## BaZnSb$_{2}$ (space group I4/mmm), constrained to the BaZnBi$_{2}$ lattice
HSE results
theoretical E$_{gap}$: 0.00 eV

## Pt$_{2}$Ag (space group Cmmm)
r²SCAN results
theoretical E$_{gap}$: 0.00 eV